Computed values

AgW2Ta in #225 / HSE06 (remark: doubtful) / ⟨vF⟩ 3.616 10⁵ m/s
hcp elemental tin / LDA (remark: doubtful) / ⟨vF⟩ 12.36 10⁵ m/s